Formula & Theory & Remark & Result \\
\hline
Ta–Al metallic glass (50 at.% Ta and 50 at.% Al) & r²SCAN & a learned potential made the glass; some cells are partly ordered & density 10.2 g/cm³ \\
amorphous Si60P26La14 oxide & r²SCAN+rVV10 & a learned potential made the glass & density 2.870 g/cm³; Young's modulus 55.726 GPa; mean coordination of the cations 4.352; mean bond length 1.773 Å; formation energy -2.902 eV/atom \\
amorphous Si79Sc21 oxynitride with 19% N & a learned potential & - & density 2.659 g/cm³; number density 74.538 atoms/nm³; mean coordination of the cations 4.279 \\
a-LaZrAlHfOxNy (La:Zr:Al:Hf = 38:25:19:18, O:N = 66:34) & r²SCAN+rVV10 & a learned potential made the glass & density 6.068 g/cm³; Young's modulus 94.097 GPa; mean coordination of the cations 5.531; mean bond length 2.249 Å; formation energy -2.871 eV/atom \\